Computed values

crystal & symmetry & system & expt. & theory & result \\
\hline
Ni6Ge2As & P-62m & - & - & r2SCAN meta-GGA & formation enthalpy -0.25 eV/atom \\
BClF$_6$S$_2$ & P1 & - & - & rev-vdW-DF2 & total magnetic moment per atom 0.00 μB per atom \\
strontium mercury oxide Sr$_2$HgO$_3$ & Amm2 & - & - & r2SCAN meta-GGA & atomic volume 18.1 A^3/atom \\
BClO$_3$Si & P$\bar{1}$ & - & - & HSE06 hybrid DFT & theoretical bandgap energy 7.62 eV \\
titanium oxide Ti$_3$O$_2$ & Amm2 & - & - & r2SCAN meta-GGA & total magnetic moment per atom 0.00 μB per atom \\
KNp2O7 & Cmcm & - & - & r2SCAN meta-GGA & formation enthalpy -2.63 eV/atom \\
As$_2$I$_2$K$_4$O$_7$ & C2 & - & - & r2SCAN meta-GGA & total magnetic moment per atom 0.00 μB per atom \\
sodium gold arsenide Na$_2$AuAs & Cmcm & - & - & r2SCAN+rVV10 & total magnetic moment per atom 0.00 μB per atom \\
lithium copper manganese sulfide LiCuMnS$_2$ & P2/m & - & - & a test of r2SCAN's magnetic order (no splitting calculated) & HSE06 mean altermagnetic band splitting 0.000 eV \\
platinum lead phosphide Pt$_3$PbP & P4/nmm & - & - & r2SCAN+rVV10 & volumetric mass density 15.27 g/cm³; ΔE vs. competing phases 59 meV atom⁻¹; crystal binding energy relative to isolated atoms 5.35 eV/atom; density of states at the Fermi level 0.66 per eV per atom \\
iron boride FeB & I4$_1$/amd & - & FeB (Pnma): formation enthalpy = -71.13 kJ/mol, or -0.3686 eV/atom (298 K) & DFT-LDA & formation enthalpy -0.41 eV/atom \\
strontium beryllium oxide SrBe$_3$O$_4$ & P$\bar{6}$2c & - & - & r2SCAN+rVV10 & shear modulus μ 85 GPa; Young modulus 215 GPa \\
Fe-Ni-Sn compound FeNi$_2$Sn$_2$ & P3m1 & - & - & r2SCAN meta-GGA & formation enthalpy -0.04 eV/atom \\
BF$_4$Li & Cmcm & - & - & DFT (PBE) & theoretical minimum vertical gap between the valence and conduction bands 8.57 eV \\
Lu2SbO3Br3 & P-3m1 & - & - & HSE06 hybrid DFT & theoretical minimum vertical gap between the valence and conduction bands 2.70 eV \\
lithium strontium vanadium oxide LiSrVO$_4$ & P2$_1$/c & compare: mixture & - & DFT-LDA & V$_{LDA}$ 12.77 A^3/atom; energy of formation ΔE$_f$ (DFT-LDA) -2.947 eV/atom \\